{"compound": "Li2O", "space_group": "#225", "system": "tin substituting for lithium, substitution level 1/16", "method": "HSE06 hybrid DFT", "substitution energy [eV]": 6.35}
{"compound": "Sb2STe2", "space_group": "#10", "system": "two-dimensional crystal, 3-layer", "method": "rev-vdW-DF2", "remark": "doubtful: differences from other cells or methods may come from unequal k-meshes, smearings or other settings", "cleavage energy [J/m2]": 0.32}
{"compound": "LaYIrGa", "space_group": "Amm2", "system": "(010) surface, 4.2 Å film", "method": "DFT (PBEsol)", "surface energy [J/m2]": 0.94}
{"compound": "MgZn2S3", "space_group": "#44", "system": "(010) face, t_film = 5.8 Å", "method": "r2SCAN meta-GGA", "surface energy [J/m2]": 0.57}
{"compound": "La2Pd2Sn", "system": "(100) thin film, roughly 12 angstroms thick, using the ordered phase's crystallographic axes, outermost lanthanum atoms replaced by lutetium", "method": "r2SCAN meta-GGA", "work function [eV]": 3.38}
{"compound": "Ti3Ir", "space_group": "#71", "system": "neutral iridium-site vacancy, periodic cell with 36 atoms", "method": "HSE06 hybrid DFT", "density of states within about 0.4 eV of the Fermi level [states/eV per atom]": 0.745}
{"compound": "Ti2MoC3", "space_group": "#62", "system": "(001) face, t_film = 9.1 Å", "method": "HSE06 hybrid DFT", "computed band gap [eV]": 0.00}
{"compound": "WRh2Co", "space_group": "#40", "system": "neutral cobalt on the tungsten site, periodic cell with 32 atoms", "method": "DFT (PBEsol)", "density of states within about 0.4 eV of the Fermi level [states/eV per atom]": 0.830, "spin polarisation near the Fermi level [%]": -4.61, "largest spin moment on one atom [μB]": 2.006}
{"compound": "Ba2SrAl2SnO9", "space_group": "P-3m1", "method": "vdW-DF", "remark": "doubtful: it includes the strain energy of another functional's geometry", "formation energy [eV/atom]": -2.72}
{"compound": "Ba2AgGa3", "space_group": "#69", "system": "rubidium substituting for barium (next to 2 Ag and 10 Ga), substitution level 1/8", "method": "HSE06 hybrid DFT", "density of states within about 0.4 eV of the Fermi level [states/eV per atom]": 0.550}
{"compound": "Cs2SrZn2Se4", "space_group": "C2/m", "system": "(010) surface, 8.4 Å film", "method": "DFT (PBEsol)", "electron affinity [eV]": 2.63}
{"compound": "Y2Sc2CdIn11", "space_group": "#107", "system": "intermediate pair", "method": "HISS", "density of states within about 0.4 eV of the Fermi level [states/eV per atom]": 0.354}
{"compound": "CaLa2Zn", "space_group": "#99", "system": "(110) face, t_film = 10.3 Å", "method": "DFT (PBEsol)", "work function [eV]": 2.92}
{"compound": "AgNiO2", "system": "(001) thin film, roughly 7 angstroms thick, using the ordered phase's crystallographic axes, outermost silver atoms replaced by gold", "method": "HSE06 hybrid DFT", "magnetic moment [μB/atom]": 0.25}
{"compound": "ThNAt", "space_group": "#129", "system": "two-dimensional crystal, 2-layer", "method": "HSE06+D3(BJ)", "electron affinity [eV]": 2.49}
{"compound": "Pb3Sn2SeTe4", "space_group": "Imm2", "system": "(100) surface, 4.5 Å film", "method": "HISS", "computed smallest direct gap [eV]": 1.538}
{"compound": "PbCdHg2Se4", "space_group": "#121", "method": "HSE06 hybrid DFT", "formation energy [eV/atom]": -0.42}
{"compound": "Hf5ZrN4O6", "space_group": "#8", "system": "neutral hafnium-site vacancy (site 3 of 5), 32 atoms per supercell, pure elements as reference", "method": "r²SCAN+D3(BJ)-ATM", "formation energy [eV]": 14.13}
{"compound": "MgI2", "space_group": "#156", "system": "two-dimensional crystal, 1L", "method": "PBEsol+D3(BJ)", "ionization potential [eV]": 6.58}
{"compound": "Hg2Zn5Cd3S2Te8", "space_group": "#1", "method": "HSE06 hybrid DFT", "computed band gap [eV]": 1.52}
{"compound": "Zr4Co7Ge6", "space_group": "Im-3m", "system": "Al substituting for Co (6-fold site), 1 in 14", "method": "HSE06 hybrid DFT", "density of states within about 0.4 eV of the Fermi level [states/eV per atom]": 0.525}
{"compound": "Al2CO", "space_group": "#122", "system": "(110) face, t_film = 9.4 Å", "method": "HSEsol", "ionization potential [eV]": 5.58}
{"compound": "Mn3Al3Si2Ge", "space_group": "#42", "method": "r2SCAN meta-GGA", "formation energy [eV/atom]": -0.21}
{"compound": "Sc3Ru3Ge2Si", "space_group": "#189", "system": "(10-10) face, t_film = 17.9 Å", "method": "HSE06 hybrid DFT", "remark": "doubtful", "work function [eV]": 4.14}
{"compound": "Ga4NP2As", "space_group": "#25", "system": "neutral phosphorus on the nitrogen site, periodic cell with 32 atoms", "method": "revM11", "computed widest gap near the Fermi level [eV]": 5.542, "computed gap between filled and empty levels [eV]": 5.542}
{"compound": "InAl2BAs4", "space_group": "#160", "system": "neutral boron-site vacancy, 32 atoms per supercell, pure elements as reference", "method": "MS-B86bl", "remark": "doubtful: it includes the strain energy of another functional's geometry", "formation energy [eV]": -0.82}
{"compound": "Pt5PbSi", "space_group": "#123", "system": "neutral platinum-site vacancy (11-fold site), periodic cell with 28 atoms", "method": "DFT (PBEsol)", "density of states within about 0.4 eV of the Fermi level [states/eV per atom]": 0.246}
{"compound": "WSTe", "system": "arsenic substituting for tellurium in a sheet, substitution level 1/12", "method": "HSE06 hybrid DFT", "remark": "doubtful: the cells may be in different spin or electronic states, so their differences needn't come from the stated change", "computed widest gap near the Fermi level [eV]": 1.443, "computed gap between filled and empty levels [eV]": 0.000}
{"compound": "Mg2CuNiGe2", "space_group": "#72", "system": "(010) face, t_film = 12.3 Å", "method": "HSE06 hybrid DFT", "remark": "doubtful: it includes the strain energy of another functional's geometry", "surface energy [J/m2]": 0.91}
{"compound": "D022 TaAl3", "system": "lead substituting for aluminum (site 1 of 2), substitution level 1/27", "method": "optB88-vdW", "density of states within about 0.4 eV of the Fermi level [states/eV per atom]": 0.226}
{"compound": "Cd2Hg2SeTe3", "space_group": "#115", "system": "aluminum substituting for mercury, 25% Al-doped", "method": "r2SCAN meta-GGA", "lattice constant a [Å]": 4.589, "lattice constant c [Å]": 12.75, "mean distance from the doped site to its 4 nearest neighbours [Å]": 2.652, "change in volume per atom [%]": -0.322}
{"compound": "Y3RhGa3Si2", "space_group": "#189", "system": "(10-10) face, t_film = 17.7 Å", "method": "PET-OMat-S (machine-learned potential)", "surface energy [J/m2]": 1.10}